InP(110) (F-43m) covered by Ru(0001) (P63/mmc), coincidence cell 4 | r²SCAN+rVV10 (remark: this method failed a lab check: work of separation) | work of separation (WoS): 2.87 J/m²
AlF3(01-12) (R-3c) covered by Mo3Ga(100) (Pm-3n) | r²SCAN+rVV10 (remark: this method failed a lab check: work of separation) | work of separation (WoS): 0.867 J/m²
Cu(110) (Fm-3m) covered by CuS(0001) (P63/mmc), coincidence cell 3 | r²SCAN+rVV10 | work of separation (WoS): 2.09 J/m² | shortest interatomic distance across the interface: 2.18 angstrom
GeSe(100) (Pnma) covered by PbO(100) (Pbcm) | r²SCAN+rVV10 | work of separation (WoS): 0.348 J/m² | shortest interatomic distance across the interface: 3.47 angstrom | dipole potential step across the interface: -0.286 eV
Ga7Te10(01-12) (R32) covered by FeSe2(010) (Pnnm) | r²SCAN+rVV10 | work of separation (WoS): 0.642 J/m² | shortest interatomic distance across the interface: 2.42 angstrom | dipole potential step across the interface: 0.341 eV
TaON(100) (P21/c) covered by Ba2ZrS4(001) (I4/mmm) | r²SCAN+rVV10 | work of separation (WoS): 1.10 J/m² | shortest interatomic distance across the interface: 2.55 angstrom | dipole potential step across the interface: -1.57 eV
Ba2PbO4(112) (I4/mmm) covered by ZrO2(101) (P42/nmc) | r²SCAN+rVV10 | work of separation (WoS): 1.59 J/m² | shortest interatomic distance across the interface: 2.03 angstrom | dipole potential step across the interface: 1.52 eV
AgInSe2(101) (I-42d) covered by GeO2(10-10) (P3121) | r²SCAN+rVV10 | work of separation (WoS): 1.46 J/m² | shortest interatomic distance across the interface: 2.00 angstrom | dipole potential step across the interface: 1.67 eV
Si3Ge(112) (P-4m2) [diamond structure (110)] covered by MgSe2(110) (Pa-3) | r²SCAN+rVV10 | work of separation (WoS): 1.36 J/m² | shortest interatomic distance across the interface: 2.31 angstrom | dipole potential step across the interface: -0.149 eV
Ru(0001) (P63/mmc) covered by ErMg(111) (Pm-3m) | r²SCAN+rVV10 | work of separation (WoS): 3.50 J/m² | shortest interatomic distance across the interface: 2.65 angstrom | work function difference (ErMg minus Ru): -2.21 eV
Li2CN2(213) (I4/mmm) covered by Ta2Ni(211) (I4/mcm) | r²SCAN+rVV10 (remark: this method failed a lab check: work of separation) | work of separation (WoS): 1.99 J/m²
WC(10-10) (P-6m2) covered by IrO2(110) (P42/mnm) | r²SCAN+rVV10 | work of separation (WoS): 2.40 J/m² | shortest interatomic distance across the interface: 1.46 angstrom | work function difference (IrO2 minus WC): 0.612 eV
CsPbCl3(110) (Pm-3m) covered by La2Zr2O7(110) (Fd-3m) | r²SCAN+rVV10 | work of separation (WoS): 0.540 J/m² | shortest interatomic distance across the interface: 2.19 angstrom | dipole potential step across the interface: -0.288 eV
NdZn(110) (Pm-3m) covered by Ti3Ge(110) (I-4) | r²SCAN+rVV10 | work of separation (WoS): 2.30 J/m² | shortest interatomic distance across the interface: 2.54 angstrom | work function difference (Ti3Ge minus NdZn): 0.389 eV
TiN(100) (Fm-3m) covered by Ca(100) (Fm-3m) | r²SCAN+rVV10 | work of separation (WoS): 0.948 J/m² | shortest interatomic distance across the interface: 2.47 angstrom | work function difference (Ca minus TiN): 0.0418 eV
Cu(100) (Fm-3m) covered by Fe3Al(100) (Fm-3m) | r²SCAN+rVV10 | work of separation (WoS): 3.22 J/m² | shortest interatomic distance across the interface: 2.37 angstrom | work function difference (Fe3Al minus Cu): -0.475 eV
WSi2(001) (I4/mmm) covered by TiN(100) (Fm-3m), coincidence cell 2 | r²SCAN+rVV10 | work of separation (WoS): 1.98 J/m² | shortest interatomic distance across the interface: 1.87 angstrom | work function difference (TiN minus WSi2): -1.81 eV
InF3(01-12) (R-3c) covered by Mg3P2O8(011) (P21/c) | r²SCAN+rVV10 | work of separation (WoS): 1.16 J/m² | shortest interatomic distance across the interface: 1.90 angstrom | dipole potential step across the interface: 1.07 eV
Zr5Te4(110) (I4/m) covered by TiTe2(0001) (P-3m1) | r²SCAN+rVV10 | work of separation (WoS): 0.605 J/m² | shortest interatomic distance across the interface: 2.99 angstrom | work function difference (TiTe2 minus Zr5Te4): 1.36 eV
TiN(100) (Fm-3m) covered by TiSe(10-10) (P63/mmc) | r²SCAN+rVV10 | work of separation (WoS): 0.798 J/m² | shortest interatomic distance across the interface: 2.72 angstrom | work function difference (TiSe minus TiN): 1.11 eV
I4/mmm SnF4(001) on P63/mmc MoSe2(0001) | r²SCAN+rVV10 | work of separation (WoS): 0.239 J/m² | shortest interatomic distance across the interface: 3.09 angstrom | dipole potential step across the interface: 1.70 eV
Mo(110) on top of Al-terminated Ti3AlC2(0001) (312 MAX type) | r²SCAN+rVV10 | interfacial cleavage energy: 4.16 J/m² | work of adhesion (capped at twice the metal surface energy): 4.16 J/m² | angle of contact: 76.4 deg | interfacial separation: 2.19 angstrom
CaH2(100) (Pnma) covered by NiSi(011) (Pnma) | r²SCAN+rVV10 (remark: this method failed a lab check: work of separation) | work of separation (WoS): 1.50 J/m²
Th3P4(110) (I-43d) covered by Au(111) (Fm-3m), coincidence cell 2 | r²SCAN+rVV10 (remark: this method failed a lab check: work of separation) | work of separation (WoS): 1.87 J/m²